InO₃Sc in R3̄, rhombohedral
functional: PET-MAD-S 1.6 (machine-learned potential)
K0: 183 GPa

GaPdRhZn in F4̄3m, cubic
functional: PBEsol
K0: 191 GPa

BePb₃STe₃ in R3m, rhombohedral
functional: PET-OMat-S (machine-learned potential)
K0: 29 GPa

AlBaPdSi₂ in I4mm, tetragonal
functional: PET-OMAD-S (machine-learned potential)
K0: 76 GPa

KNa₂O₄Sb in I4̄2m, tetragonal
functional: PET-OMAD-S (machine-learned potential)
K0: 36 GPa

Ni₄PdPt₃ in I4/mmm, tetragonal
functional: PBEsol
K0: 241 GPa

STi₂Y in R3m, rhombohedral
functional: PBEsol
K0: 79 GPa

As₂BaP in C2/m, monoclinic
functional: PBEsol
K0: 43 GPa

BaGe₂Sn₂ in I4/mmm, tetragonal
functional: PBEsol
K0: 46 GPa

BaLa in P6̄m2, hexagonal
functional: PBEsol
K0: 16 GPa

Ge₂N₈PbSi₃ in R3̄m, rhombohedral
functional: PBEsol
K0: 224 GPa

half-Heusler GeIrNb in F4̄3m, cubic
functional: PBEsol
K0: 208 GPa

BGaMo₂ in P6₃/mmc, hexagonal
functional: PET-OMat-S (machine-learned potential)
K0: 176 GPa

chalcopyrite CuInSe₂
functional: PBEsol
K0: 63 GPa
measured: bulk modulus = 48 GPa (chalcopyrite)

AlSbTeZn in R3m, rhombohedral
functional: PBEsol
K0: 51 GPa

NiPd₂V in P4/mmm, tetragonal
functional: PBEsol
K0: 216 GPa